r2SCAN+rVV10 run on amorphous Al2O3 with 7.2 OH per nm², C atom (bonded to 3 H and C; one of 2 alike) of intact adsorbed SiH3(NEt2), coverage 0.90 per nm² (remark: one small patch, and a learned potential made the glass; the surface is metastable, as it has a lower form) finished: carbon–hydrogen bond length = 1.09 angstrom, d_C-C = 1.52 angstrom, vertical offset Δz from the highest non-H atom of the pre-adsorption surface = 1.3 angstrom
r2SCAN+rVV10 run on α-cristobalite SiO₂(101) slab with single (Q3) silanols at a coverage of 4.9 nm⁻², C atom (in C3H11HfO6Ti; bonded to 3 H and O; one of 3 alike) of the adsorbed product of the step Hf-O-H* + Ti(OMe)4 → Hf-O-Ti(OMe)3* + MeOH (earlier: HfCl4 binds at O-H and loses Cl as HCl, then H2O replaces the grafted group's Cl with OH, releasing HCl (three times)), coverage 0.61 per nm² (remark: the product may have lower forms) finished: carbon–hydrogen bond length = 1.09 angstrom, carbon–oxygen bond length = 1.40 angstrom, vertical offset Δz from the highest non-H atom of the pre-adsorption surface = 4.8 angstrom
r2SCAN+rVV10 run on clean Ru(0001) surface, C atom (in C4H4S; bonded to H, C and S, and to Ru of the surface) of reacted thiophene (rearranged), coverage 0.99 per nm² (remark: other products may be lower) finished: carbon–hydrogen bond length = 1.09 angstrom, d_C-C = 1.42 angstrom, carbon–sulfur bond length = 1.79 angstrom, bond length between adsorbate C and surface Ru = 2.16 angstrom, vertical offset Δz from the highest non-H atom of the pre-adsorption surface = 2.2 angstrom
r2SCAN+rVV10 run on pristine RuAl (110) facet, C atom (bonded to H, N and 2 C; one of 2 alike) of intact adsorbed SiH3(NiPr2), coverage 1.00 per nm² (remark: at best metastable, as a reacted form is lower) finished: carbon–hydrogen bond length = 1.10 angstrom, carbon–nitrogen bond length = 1.47 angstrom, d_C-C = 1.53 angstrom, vertical offset Δz from the highest non-H atom of the pre-adsorption surface = 3.5 angstrom
r2SCAN+rVV10 run on clean Si(100)-p(2×2) surface with asymmetric dimers, C atom (in CH3; bonded to 3 H, and to Si of the surface) of reacted Pt(MeCp)Me3 (split into C8H13Pt (on Si) and CH3 (on Si)), coverage 0.85 per nm² (remark: other products may be lower) finished: carbon–hydrogen bond length = 1.09 angstrom, bond length between adsorbate C and surface Si = 1.90 angstrom, vertical offset Δz from the highest non-H atom of the pre-adsorption surface = 1.4 angstrom
r2SCAN+rVV10 run on clean (010)-oriented NiSi surface (Pnma convention, b shorter than a and c), C atom (bonded to H and 2 C, and to Ni of the surface; one of 2 alike) of intact adsorbed aniline, coverage 0.89 per nm² (remark: the thin slab distorts; the surface is metastable, as it has a lower form) finished: carbon–hydrogen bond length = 1.09 angstrom, smallest bonded C–C distance = 1.38 angstrom, maximum bond distance r_max(C–C) = 1.50 angstrom, bond length between adsorbate C and surface Ni = 2.21 angstrom, vertical offset Δz from the highest non-H atom of the pre-adsorption surface = 2.0 angstrom